{"formula": "wurtzite AlN", "sg": "P63mc", "case": "nearest-neighbor Zr_{Al}–Zr_{Al} pair, charge -1, spin 1/2, about Cs symmetry, nucleus: Al with 4 N at 1.88 to 1.90 Å, 5.4 Å from the atom with the most spin, mean of 2 alike", "xc": "r2SCAN on HSE06 geometries", "remark": "the isotropic part lacks core polarization", "²⁷Al Fermi contact coupling A_iso [MHz]": 7.38, "²⁷Al anisotropic hyperfine constant b (A∥ = a + 2b) [MHz]": 0.48}